[PET-MAD (a learned potential, unrelaxed)] sample 23 of the Si/amorphous Ti0.50Si0.50 junction with Si replaced by Se at site 11 of the film (neighbour shell of 6 Ti and 3 Si): segregation energy from the bulk = -0.597 eV
[r2SCAN (VASP, relaxed)] wide sample 9 of the a-Ti0.50(Si,Ge)0.50/Si0.5Ge0.5 interface with the Ge atom at film site 5 replaced by B (coordination shell of 2 Ti, 2 Ge and 2 Si): segregation energy from the bulk = 0.0819 eV, shift of the electron barrier = 0.0118 eV, volume added by the dopant = -11.9 Å³
[r2SCAN (VASP, relaxed)] substitutional selenium impurity at the a-Ti0.33(Si,Ge)0.67-on-Si0.5Ge0.5 contact (sample 4, atomic plane 4, Si site 1, first shell of 1 Ge and 3 Si): segregation energy from the bulk = -0.258 eV, shift of the electron barrier = -0.440 eV, volume added by the dopant = 9.28 Å³
[PET-MAD (a learned potential, unrelaxed)] P substituting for Si in the film (site 1, 2 Ge and 2 Si neighbors) of the amorphous Ti0.50(Si,Ge)0.50/Si0.5Ge0.5 contact (sample 11): segregation energy from the bulk = -0.633 eV
[HSE06 with spin–orbit coupling (our DFT code)] tin atom replacing silicon at film site 10, with 4 titanium and 3 silicon neighbours, in wide sample 10 of an amorphous Ti0.50Si0.50 contact to silicon: segregation energy from the bulk = -0.526 eV, shift of the electron barrier = -0.0285 eV
[PET-MAD (a learned potential, unrelaxed)] As in a void of the film (site 1, with 3 Si as neighbours) at a contact of amorphous Ti0.33Si0.67 on Si, sample 3: segregation energy from the bulk = 0.82 eV
[r2SCAN (VASP, relaxed)] In_Ge in the amorphous layer of the a-Ti0.33(Si,Ge)0.67/Si0.5Ge0.5 contact (sample 2, site 1, neighbors: 1 Ti + 4 Ge): segregation energy from the bulk = -1.18 eV, shift of the electron barrier = -0.0863 eV, volume added by the dopant = 4.35 Å³
[r2SCAN (our DFT code, on VASP's structure)] Ga for Si in the film (site 8, with 7 Ti and 2 Si as neighbours) at a contact of amorphous Ti0.50Si0.50 on Si, sample 15: segregation energy from the bulk = -0.38 eV, shift of the electron barrier = -0.0323 eV
[HSE06 with spin–orbit coupling] aluminum impurity occupying germanium site 3 in plane 5, surrounded by 1 Ge and 3 Si, at an amorphous Ti0.33(Si,Ge)0.67 contact on Si0.5Ge0.5 (sample 4): segregation energy from the bulk = -0.443 eV, shift of the electron barrier = 1.02 eV
[HSE06 with spin–orbit coupling (our DFT code)] wide sample 3 of the a-Ti0.50(Si,Ge)0.50/Si0.5Ge0.5 interface with the Ge atom at film site 17 replaced by Sb (coordination shell of 5 Ti, 1 Ge and 3 Si): segregation energy from the bulk = -0.297 eV, shift of the electron barrier = 0.0155 eV
[PET-MAD (a learned potential, unrelaxed)] Se in a void of the film (site 3, with 2 Hf and 5 Si as neighbours) at a contact of amorphous Hf0.50Si0.50 on Si, sample 4: segregation energy from the bulk = 2.84 eV
[r2SCAN (VASP, relaxed)] P for Si in plane 4 (site 1, with 4 Si as neighbours) at a contact of amorphous Zr0.50Si0.50 on Si, sample 3: segregation energy from the bulk = -0.366 eV, shift of the electron barrier = -0.690 eV, volume added by the dopant = -0.630 Å³
[PET-MAD (a learned potential, unrelaxed)] S replacing Ge in layer 1 at an amorphous Ti0.50(Si,Ge)0.50 contact to Si0.5Ge0.5 (sample 3, site 2, nearest neighbours: 1 Ti, 3 Ge, 1 Si): segregation energy from the bulk = -1.40 eV
[HSE06 (our DFT code, unrelaxed)] sample 14 of the Si/amorphous Ti0.50Si0.50 junction with Si replaced by B at site 2 of the film (neighbour shell of 4 Ti and 2 Si): segregation energy from the bulk = -1.45 eV, shift of the electron barrier = 0.0398 eV
[r2SCAN (VASP, relaxed)] carbon impurity in a cavity of the amorphous Ti0.33Si0.67 overlayer at its contact with the silicon substrate (site 2, neighbouring 1 Ti and 2 Si, sample 2): segregation energy from the bulk = -1.01 eV, shift of the electron barrier = -0.102 eV, volume added by the dopant = -3.67 Å³
[r2SCAN (VASP, relaxed)] substitutional gallium impurity at the a-Ti0.50(Si,Ge)0.50-on-Si0.5Ge0.5 contact (sample 9, atomic plane 2, Si site 1, first shell of 2 Ge and 2 Si): segregation energy from the bulk = -0.642 eV, shift of the electron barrier = 0.277 eV, volume added by the dopant = -1.78 Å³
[HSE06 with spin–orbit coupling] tin impurity occupying silicon site 1 in plane 4, surrounded by 4 Si, at an amorphous Mo0.33Si0.67 contact on silicon (sample 2): segregation energy from the bulk = 0.00512 eV, shift of the electron barrier = -0.165 eV
[HSE06 with spin–orbit coupling] amorphous Ti0.50(Si,Ge)0.50 contact to Si0.5Ge0.5 with Si replaced by As at film site 8 (sample 7, neighbouring atoms 3 Ti, 1 Ge and 1 Si): segregation energy from the bulk = -1.42 eV, shift of the electron barrier = -0.107 eV
[HSE06 with spin–orbit coupling] antimony impurity in a cavity of the amorphous Ti0.50Ge0.50 overlayer at its contact with the germanium substrate (site 1, neighbouring 3 Ti and 5 Ge, sample 1): segregation energy from the bulk = -1.06 eV, shift of the electron barrier = -0.0321 eV
[PET-MAD (a learned potential, unrelaxed)] indium impurity occupying silicon site 1 in plane 2, surrounded by 4 Si, at an amorphous Ti0.50Si0.50 contact on silicon (sample 13): segregation energy from the bulk = -0.4 eV
[HSE06 with spin–orbit coupling] Al impurity occupying Si site 5 in layer 1 of an amorphous Ti0.50Si0.50 contact to Si (1 Ti and 4 Si neighbors, wide sample 6): segregation energy from the bulk = -1.30 eV, shift of the electron barrier = 0.0862 eV
[r2SCAN (VASP, unrelaxed)] S impurity occupying Si site 7 in layer 1 of an amorphous Ti0.50Si0.50 contact to Si (4 Ti and 3 Si neighbors, wide sample 4): segregation energy from the bulk = -1.41 eV, shift of the electron barrier = -0.0817 eV
[PET-MAD (a learned potential, unrelaxed)] substitutional Sn on Si site 1 (3 Ge and 1 Si neighbours) in plane 2 of the a-Ti0.50(Si,Ge)0.50/Si0.5Ge0.5 contact (wide sample 1): segregation energy from the bulk = -0.00391 eV
[r2SCAN (VASP, relaxed, force limit: 0.015, k points: 4, spin orbit: False)] antimony impurity occupying silicon site 1 in plane 3, surrounded by 4 Si, at an amorphous Ti0.50Si0.50 contact on silicon (sample 17): segregation energy from the bulk = -0.332 eV, shift of the electron barrier = -0.414 eV, volume added by the dopant = 9.57 Å³
[r2SCAN (VASP, relaxed)] arsenic impurity occupying silicon site 1 in plane 5, surrounded by 4 Si, at an amorphous Mo0.33Si0.67 contact on silicon (sample 1): segregation energy from the bulk = -0.314 eV, shift of the electron barrier = -0.870 eV, volume added by the dopant = 2.43 Å³
[r2SCAN (VASP, relaxed)] P for Si in plane 2 (site 1, with 4 Si as neighbours) at a contact of amorphous Ni0.50Si0.50 on Si, sample 3: segregation energy from the bulk = -0.978 eV, shift of the electron barrier = -0.562 eV, volume added by the dopant = -0.849 Å³
[PET-MAD (a learned potential, unrelaxed)] Al for Si in plane 1 (site 4, with 2 Pt and 2 Si as neighbours) at a contact of amorphous Pt0.50Si0.50 on Si, sample 3: segregation energy from the bulk = -0.277 eV
[HSE06 with spin–orbit coupling] indium impurity occupying germanium site 3 in plane 1, surrounded by 4 Ge, at an amorphous Ti0.50Ge0.50 contact on germanium (sample 4): segregation energy from the bulk = -0.0579 eV, shift of the electron barrier = 0.204 eV
[HSE06 with spin–orbit coupling] Ga for Si in plane 4 (site 2, with 4 Si as neighbours) at a contact of amorphous Co0.50Si0.50 on Si, sample 2: segregation energy from the bulk = -0.285 eV, shift of the electron barrier = 0.568 eV
[HSE06 with spin–orbit coupling] selenium impurity occupying silicon site 2 in plane 2, surrounded by 4 Si, at an amorphous Ni0.50Si0.50 contact on silicon (sample 4): segregation energy from the bulk = -1.65 eV, shift of the electron barrier = -0.651 eV
[PET-MAD (a learned potential, unrelaxed)] As for Si in plane 3 (site 1, with 4 Si as neighbours) at a contact of amorphous Zr0.50Si0.50 on Si, sample 3: segregation energy from the bulk = -0.099 eV